YB2C2 (I4/mcm, No. 140) by DFT (r2SCAN) => N(E) within ~0.2 eV of EF 0.157 states/eV per atom
RbAlSe2 (R-3m, No. 166) by DFT (PBEsol) => Debye temperature from elastic constants 273.5 K
AgAlSiS4 (I-4), +1% biaxial strain in the (001) plane by DFT-LDA => strain energy per atom 0.502 meV atom⁻¹, average in-plane stress (tensile positive) 0.386 GPa
Mg3ZrPt4 (Im-3m, No. 229) by hybrid DFT (HSE06) => theoretical band-gap energy 0.00 eV
Cs3TeO4F (P-43m, No. 215) by DFT (PBEsol) => atomic volume 25.7 Å3/atom
ordered MgSe0.4Te0.6 (I-4m2, No. 119), on the lattice of Mg5S2Te3 by DFT (PBEsol) (remark: without LO-TO splitting) => ω_max(Γ) 308 cm^-1
SrCa2As2 (P-3m1, No. 164), -1.2% biaxial strain in the (0001) plane by DFT (PBEsol) (remark: doubtful: two programs disagree under PBEsol) => Δn (ne − no) 0.097
ordered BaSe0.75Te0.25 (Pmmm, No. 47) by DFT (PBEsol) (remark: doubtful) => me* 0.39 m0